K3WO3(PO4) (C2/m) by HSE06 => calculated bandgap energy 5.85 eV
Ti2Sn (Pnma), no spin by r²SCAN => mass density 6.48 g cm⁻³, cohesive energy per atom 4.55 eV atom⁻¹, density of states at the Fermi energy 0.928 per eV per atom
tetragonal Ca2RbSb3O10 (P4/mmm) by HSE06 => net magnetic moment μ 0.00 μB/atom
cubic VAlO4 (Fd-3m) by HSE06 => calculated min. direct gap 4.52 eV